Calculations on a short-circuited capacitor of tetragonal P4mm KNbO3(001) with TiN(001) electrodes (17 cation planes thick, ending in NbO2, rock-salt TiN strained to fit the film, abrupt single-domain model, at the interface that the polarization points away from) with r2SCAN+rVV10 (remark: not checked against measurements; the electrode is strained by up to 6.0%) yield an areal density of contacts from the film's Nb to the electrode's Ti of 25.4 per nm², a shortest length of contacts from the film's Nb to the electrode's Ti of 3.08 Å and a mean length of contacts from the film's Nb to the electrode's Ti of 3.08 Å.
Calculations on a short-circuited capacitor of tetragonal P4mm KNbO3(001) with TiC(001) electrodes (17 cation planes thick, ending in NbO2, rock-salt TiC strained to fit the film, abrupt single-domain model, at the interface that the polarization points away from) with r2SCAN+rVV10 (remark: not checked against measurements; the electrode is strained by up to 8.1%) yield an areal density of contacts from the film's Nb to the electrode's Ti of 25.4 per nm², a shortest length of contacts from the film's Nb to the electrode's Ti of 3.09 Å and a mean length of contacts from the film's Nb to the electrode's Ti of 3.09 Å.